HSE06 run on Ag1 Sr2 Zn1 (space group No. 38) finished: volume per atom = 32.8 Å³ per atom
r2SCAN run on O4 W2 Zn1 (space group No. 227), (111) biaxial strain, ε = -2.25% finished: mean density of states in a window of roughly ±0.4 eV centred on EF = 0.410 states/eV per atom, strain energy = 2.225 meV per atom, direction-averaged in-plane stress σip (positive for tension) = -1.145 GPa
r2SCAN run on Al1 Fe1 O2 Sr6 (space group No. 225) finished: highest spin magnetic moment among all atomic sites = 2.767 μ_B
B3PW91 run on BaPdO3 (space group P63mc), -2.4% uniaxial strain along [11-20] finished: calculated band gap = 3.53 eV